Computed values

Q: What does harmonic transition-state theory on rev-vdW-DF2 give for the reaction BH3* → BH2* + H* on Ir(111) precovered with 1.9 acac per nm² (1.61 nm² cell, acac: acetylacetonate) (remark: this method missed its lab check on clean surfaces' barriers; any barrier to entering the layer is left out; the saddle is mainly another motion than the bond's breaking; further bonds break past the saddle)?
A: The log10 of the reaction probability per collision from the gas (300 °C, if the layer doesn't block it) is 0.0.

Q: What does harmonic transition-state theory on rev-vdW-DF2 give for the HCOOH* → COOH* + H* step on ruthenium(10-15) carrying 2.4 preadsorbed N,N'-dimethylacetamidinate (Me-amd) ligands per nm² (1.69 nm² cell, Me-amd: N,N'-dimethylacetamidinate) (remark: this method missed its lab check on clean surfaces' barriers; any barrier to entering the layer is left out; no saddle, as the path falls straight to the products)?
A: The log10 of the reaction probability per collision from the gas (300 °C, if the layer doesn't block it) is 0.0.

Task: estimate the harmonic transition-state theory on rev-vdW-DF2 result for the reaction HCOOH* → HCO* + OH* on Rh(111) precovered with 2.5 Me-amd per nm² (1.57 nm² cell, Me-amd: N,N'-dimethylacetamidinate) (remark: this method missed its lab check on clean surfaces' barriers; the barrier may be too high, as the path starts above the reactants' lowest state; any barrier to entering the layer is left out).
Answer: log10 of the reaction probability per collision from the gas (300 °C, if the layer doesn't block it) -1.4